First-principles data

Formula, System, Method, Remark, "ε(+2/+1) − E_VBM, 4H-SiC [eV]"
O vacancy near the interface of SiO₂ on the ±c polar faces of 4H-SiC, "in a-SiO₂ 5.0 Å from interface 1, the Si-face 4H-SiC(0001)/a-SiO₂ interface, site bound to 2 Si", HISS, one site in one model; a metastable level in HSE06; the same calculation in HSE06 missed its lab check, 1.04